DFT results

HfZr3O8 [P1, #1] was studied in MACE-MPA-0 (machine-learned potential), where its cell volume per atom equals 12.2 Å³/atom.

Within MACE-MPA-0 (machine-learned potential), Hf2Zr3Se10 [R-3m, #166] is found to have a cell volume per atom of 22.0 Å³/atom.